Task: estimate the HSE06+D3 result for HfTiSnSe5S in Cm.
Answer: mean bond length at the S site for 3-fold coordination 2.467 angstrom and mean bond length at the Se site for 3-fold coordination 2.648 angstrom

Task: estimate the r2SCAN+D3(BJ) result for TaMo₃S₆Te₂ in Cm.
Answer: mean bond length at the S site for 3-fold coordination 2.415 angstrom

Q: What does r2SCAN+D3(BJ) give for Pt₄SeS₅Te₂ in P1?
A: The mean bond length at the S site for 3-fold coordination is 2.436 angstrom.

Q: What does PBEsol give for In₄Te₃S in Pm?
A: The mean bond length at the S site for 3-fold coordination is 2.615 angstrom and the mean bond length at the Te site for 3-fold coordination is 2.945 angstrom.

Q: What does r2SCAN give for PbCd3Se2S2 in Cm?
A: The mean bond length at the S site for 3-fold coordination is 2.579 angstrom and the mean bond length at the Se site for 3-fold coordination is 2.678 angstrom.

Q: What does r2SCAN+D3(BJ) give for Sn₆Se₁₁S in Cm?
A: The mean bond length at the S site for 3-fold coordination is 2.610 angstrom and the mean bond length at the Se site for 3-fold coordination is 2.709 angstrom.

Task: estimate the r2SCAN+D3(BJ) result for Ti₃Se₄STe in Cm.
Answer: mean bond length at the S site for 3-fold coordination 2.407 angstrom and mean bond length at the Se site for 3-fold coordination 2.549 angstrom

Q: What does r2SCAN give for La5NO2Se2S2 in C2/m?
A: The mean bond length at the S site for 3-fold coordination is 2.946 angstrom and the mean bond length at the Se site for 3-fold coordination is 3.083 angstrom.

Q: What does r2SCAN give for K₂MgZrSeS₃ in Pm?
A: The mean bond length at the S site for 3-fold coordination is 2.634 angstrom and the mean bond length at the Se site for 3-fold coordination is 2.702 angstrom.

Task: estimate the r2SCAN+D3(BJ) result for TiSn2TaSe5S3 in Pm.
Answer: mean bond length at the S site for 3-fold coordination 2.525 angstrom and mean bond length at the Se site for 3-fold coordination 2.664 angstrom

Q: What does rVV10 give for FeNb₂Te₃S₃ in Cm?
A: The mean bond length at the S site for 3-fold coordination is 2.472 angstrom and the mean bond length at the Te site for 3-fold coordination is 2.835 angstrom.